Calculated properties

Q: What does r2SCAN+U give for Ru2VO4F2 (C2/m)?
A: The ΔH_f is -1.76 eV per atom.

Task: estimate the r2SCAN meta-GGA result for SrCaSc2O5 (P2_1/m).
Answer: ΔH_f -3.52 eV per atom

Q: What does r2SCAN meta-GGA give for Li3ZnGaS4 (Cm) (without spin polarization)?
A: The ΔH_f is -1.19 eV per atom.

Q: What does r2SCAN+rVV10 give for MoS (R-3m)?
A: The ΔH_f is -0.51 eV per atom.

Task: estimate the r2SCAN meta-GGA result for Ti2Ru2Si (C2/m).
Answer: ΔH_f -0.77 eV per atom

Task: estimate the r2SCAN+rVV10 result for BiPtTiO6 (P-3).
Answer: ΔH_f -1.72 eV per atom

Task: estimate the r2SCAN+rVV10 result for LaBiCdO2F4 (I4mm).
Answer: ΔH_f -2.71 eV per atom

Q: What does r2SCAN meta-GGA give for Y3MoN5 (C2/m)?
A: The ΔH_f is -1.44 eV per atom.